First-principles data

Within DFT-LDA, the neutral indium vacancy (VIn) in Sc2InAlN4 [P4/mmm] (32 atoms per supercell) (remark: doubtful) is found to have a total magnetization of the cell of 0.301 Bohr magnetons and a maximum local spin moment of 0.049 Bohr magnetons.

Within rVV10, Cr substituting for In (site 1 of 2) in epsilon-InSe [P-6m2] (25% Cr) (remark: doubtful: the moment doesn't fit the electron count, so bands are partly filled on this k-mesh) is found to have a total magnetization of the cell of 3.172 Bohr magnetons and a maximum local spin moment of 3.055 Bohr magnetons.

Yttrium substituting for magnesium (Y_Mg) in MgVO2 [C2/m] (1 of 8 replaced) was studied in r²SCAN+rVV10, where its total magnetization of the cell equals 0.917 Bohr magnetons and its maximum local spin moment equals 2.295 Bohr magnetons.

Within LDA+U, yttrium substituting for zirconium (Y_Zr) in cubic ZrV2O7 [Pa-3] (1 of 4 replaced) is found to have a total magnetization of the cell of 0.995 Bohr magnetons and a maximum local spin moment of 0.057 Bohr magnetons.

Within SCAN+rVV10, tellurium substituting for bromine (TeBr) in Y2O2BrI [P4mm] (1 of 4 replaced) is found to have a total magnetization of the cell of 1 Bohr magnetons.

Within GGA-PBEsol, the neutral cadmium vacancy (VCd) in CdIn2GeO6 [R3] (40 atoms per supercell) is found to have a total magnetization of the cell of 2 Bohr magnetons and a maximum local spin moment of 0.213 Bohr magnetons.

A neutral Pd vacancy in FePt6Pd [P4/mmm] (32-atom cell) was studied in BEEF-vdW (remark: doubtful), where its total magnetization of the cell equals 18.39 Bohr magnetons.

Within r²SCAN, iridium substituting for palladium (IrPd) in PdF4 [I4_1md] (1 of 8 replaced) is found to have a total magnetization of the cell of 1 Bohr magnetons and a maximum local spin moment of 0.624 Bohr magnetons.

Iron substituting for indium (FeIn) in Ti3InN [Pm-3m] (1 of 8 replaced) was studied in SOGGA (remark: doubtful: the moment doesn't fit the electron count, so bands are partly filled on this k-mesh), where its total magnetization of the cell equals 3.222 Bohr magnetons and its maximum local spin moment equals 2.146 Bohr magnetons.

Al substituting for Nb in Li3NbO4 [I-43m] (1 in 4) was studied in r²SCAN+D3(BJ), where its total magnetization of the cell equals 2 Bohr magnetons and its maximum local spin moment equals 0.554 Bohr magnetons.

Palladium substituting for rhodium (PdRh) in BaRhSbO6 [P312] (1 of 6 replaced) was studied in Hartree-Fock, where its total magnetization of the cell equals 11 Bohr magnetons.

Within GGA-PBEsol, tantalum substituting for molybdenum (TaMo) in ZnMoO4 [P2/c] (1 of 4 replaced) (remark: doubtful: the moment doesn't fit the electron count, so bands are partly filled on this k-mesh) is found to have a total magnetization of the cell of 0.867 Bohr magnetons and a maximum local spin moment of 0.108 Bohr magnetons.

A neutral gallium-on-phosphorus antisite (GaP) (site 3 of 6) in In2Ga2P3As [Pm] (32 atoms per supercell) was studied in HISS (remark: doubtful), where its total magnetization of the cell equals 0.500 Bohr magnetons and its maximum local spin moment equals 0.082 Bohr magnetons.

P substituting for Se (site 1 of 2) in YCu2BiO2Se2 [P4mm] (1 in 8) was studied in N12 (remark: doubtful), where its total magnetization of the cell equals 0.332 Bohr magnetons and its maximum local spin moment equals 0.046 Bohr magnetons.

The neutral lutetium vacancy (VLu) in FrLuO2 [P6_3/mmc] (32 atoms per supercell) was studied in r²SCAN (remark: doubtful: the cell's symmetry or starting geometry may have kept it from a lower structure), where its total magnetization of the cell equals 2.983 Bohr magnetons and its maximum local spin moment equals 0.399 Bohr magnetons.

A neutral cadmium-on-tin antisite (CdSn) in Cd2SnO4 [C2/m] (28 atoms per supercell) was studied in MGGAC, where its total magnetization of the cell equals 2 Bohr magnetons and its maximum local spin moment equals 0.258 Bohr magnetons.

Within r²SCAN+D3(BJ)-ATM, phosphorus substituting for oxygen (PO) (next to 4 La) in La6MoO12 [R-3] (1 of 24 replaced) is found to have a total magnetization of the cell of 1 Bohr magnetons and a maximum local spin moment of 0.577 Bohr magnetons.

Within HSE, Nb substituting for V in Mg2VO4 [Fd-3m] (1 in 4) is found to have a total magnetization of the cell of 4 Bohr magnetons and a maximum local spin moment of 1.361 Bohr magnetons.

Within MS-PBEl, Cr substituting for Fe (13-fold site) in Fe5Al8 [I-43m] (1 in 10) (remark: doubtful) is found to have a total magnetization of the cell of 16.12 Bohr magnetons.

Within BLYP, Cd substituting for Lu in Sr2LuBiO6 [C2/m] (1 in 4) (remark: doubtful: the moment doesn't fit the electron count, so bands are partly filled on this k-mesh) is found to have a total magnetization of the cell of 0.836 Bohr magnetons and a maximum local spin moment of 0.082 Bohr magnetons.

Vanadium substituting for silicon (site 2 of 2) in SiO2 [C2/c] (1 of 18 replaced) was studied in r²SCAN+D3(BJ) (remark: doubtful: the cell isn't fully relaxed), where its total magnetization of the cell equals 1 Bohr magnetons and its maximum local spin moment equals 0.789 Bohr magnetons.

Cr substituting for Zr in cubic BaZrO3 [Pm-3m] (1 in 8) was studied in r²SCAN, where its total magnetization of the cell equals 2 Bohr magnetons and its maximum local spin moment equals 1.950 Bohr magnetons.

A neutral V-on-Li antisite in LiVN2 [I-42d] (40-atom cell) was studied in r²SCAN, where its total magnetization of the cell equals 3.926 Bohr magnetons.

Within BLYP+D3, sulfur substituting for arsenic (SAs) in Li4SrAs2 [R-3m] (1 of 14 replaced) (remark: doubtful) is found to have a total magnetization of the cell of 0.234 Bohr magnetons and a maximum local spin moment of 0.013 Bohr magnetons.

Neutral interstitial zirconium (Zr_i) in Ni2ZrSnO6 [R3] (40 atoms per supercell) was studied in AM05 (remark: not the ground state), where its total magnetization of the cell equals 14 Bohr magnetons and its maximum local spin moment equals 1.446 Bohr magnetons.

Within r²SCAN, aluminum substituting for titanium (Al_Ti) in V2Ti2O7 [C2/m] (1 of 6 replaced) is found to have a total magnetization of the cell of 11 Bohr magnetons and a maximum local spin moment of 1.597 Bohr magnetons.

Within GGA-PBEsol, bismuth substituting for cobalt (BiCo) in MnCoGe [P6_3/mmc] (1 of 12 replaced) (remark: doubtful) is found to have a total magnetization of the cell of 38.23 Bohr magnetons.

Within HLE17, tungsten substituting for rhenium (WRe) (7-fold site) in ReI3 [P2_1/m] (1 of 6 replaced) is found to have a total magnetization of the cell of 1.003 Bohr magnetons and a maximum local spin moment of 0.656 Bohr magnetons.

Within DFT-LDA, the neutral arsenic vacancy (VAs) in Ga3P2As [P6_3mc] (36 atoms per supercell) (remark: doubtful) is found to have a total magnetization of the cell of 0.463 Bohr magnetons and a maximum local spin moment of 0.096 Bohr magnetons.

Scandium substituting for zirconium (ScZr) in ZrMo2O8 [C2/m] (1 of 4 replaced) was studied in r²SCAN, where its total magnetization of the cell equals 1 Bohr magnetons and its maximum local spin moment equals 0.090 Bohr magnetons.

A neutral F interstitial in KH3Cu2P2O8F2 [C2/m] (36-atom cell) was studied in GGA-PBEsol, where its total magnetization of the cell equals 3 Bohr magnetons and its maximum local spin moment equals 0.582 Bohr magnetons.

Bismuth substituting for tellurium (BiTe) (site 2 of 7) in Cd2Hg2Zn3Te7 [Cm] (1 of 21 replaced) was studied in GGA-PBEsol (remark: doubtful: the moment doesn't fit the electron count, so bands are partly filled on this k-mesh), where its total magnetization of the cell equals 0.523 Bohr magnetons and its maximum local spin moment equals 0.079 Bohr magnetons.